We ran B3LYP-D4/C-PCM with no outer waters on [Cu(NH$_3$)$_3$(OH)]+ (solvent: water) (square planar, doublet) and found that its Cu-NH3 coordination bond length is 2.046 angstrom and its Cu–OH bond length is 1.917 angstrom.